Calculated properties

crystal & theory & remark & result \\
\hline
P63/mmc NiSb(10-10) on Pnma NdRhO3(100) & r2SCAN+rVV10 & this method failed a lab check: work of separation & work of separation 1.64 J/m² \\
zircon-type ZrSiO4(110) on top of tetragonal PrOBr(001) & r2SCAN+rVV10 & - & work of separation 0.19 J/m²; shortest distance across 3.14 Å; interface dipole 0.05 eV \\
F-43m CdSe(111)A on R-3c Fe2O3(0001) & r2SCAN+rVV10 & - & work of separation 1.02 J/m²; shortest distance across 2.34 Å; interface dipole 1.04 eV \\
cubic Laves phase MgCu2(100) on top of monoclinic Pd7Se2(10-1) & r2SCAN+rVV10 & - & work of separation 3.06 J/m²; shortest distance across 2.37 Å; contact potential -1.33 eV \\